{"compound": "Br2NaRb", "space_group": "P4/mmm", "method": "PBEsol", "remark": "doubtful: the cell and its end members may not have kept one structure", "energy of mixing from NaBr and RbBr in the Fm-3m structure [meV/atom]": 74.95}